First-principles data

Within HSE, Ti2B2O7 in C2/c is found to have a theoretical smallest valence-to-conduction band separation at the same k-point of 4.09 eV.